Computed values

When silicon substituting for tellurium (site 2 of 4) in GeBi<sub>4</sub>Te<sub>7</sub> (space group P-3m1, no. 164) (substitution level 1/21) is calculated with LDA (remark: doubtful: it includes the strain energy of another functional's geometry), the energy of substitution is 2.12 eV. We ran WC on phosphorus substituting for oxygen (site 3 of 3) in K<sub>2</sub>LiBO<sub>3</sub> (space group P1, no. 1) (substitution level 1/18) (remark: doubtful: it includes the strain energy of another functional's geometry) and found that its energy of substitution is 6.02 eV. When B substituting for O in MgO2 (space group Pa-3) (1 in 32) is calculated with SevenNet-l3i5 (machine-learned potential), the energy of substitution is 2.08 eV. When Sn substituting for Ge (site 1 of 3) in Ca2Ir3NiGe4 (space group C222) (1 in 12) is calculated with rMS-RPBEl (remark: doubtful: it includes the strain energy of another functional's geometry), the energy of substitution is 0.57 eV. We ran PET-OMat-S (machine-learned potential) on Sb substituting for Mn (next to 8 Mn) in Mn3Si (space group Fm-3m) (1 in 24) and found that its energy of substitution is 2.31 eV. We ran MACE-MPA-0 (machine-learned potential) on phosphorus substituting for germanium (site 1 of 8) in SnGe<sub>8</sub>Si<sub>3</sub> (space group P3m1, no. 156) (substitution level 1/32) and found that its energy of substitution is -0.05 eV. We ran PBEsol on chromium substituting for niobium in L10 NbIr (substitution level 1/16) and found that its energy of substitution is 0.65 eV. When bismuth substituting for arsenic in Pd<sub>7</sub>ZnAs<sub>2</sub>Te<sub>2</sub> (space group I4/mmm, no. 139) (substitution level 1/4) is calculated with MACE-MPA-0 (machine-learned potential), the energy of substitution is 0.63 eV.